Computed values

alpha-alumina (R-3c), Zn–Zn complex (Zn_Al–Zn_Al), energetically preferred configuration in each charge state by DD-r2SCAN (remark: not checked against measurements) => relaxation volume in charge state 0 11.1 Å³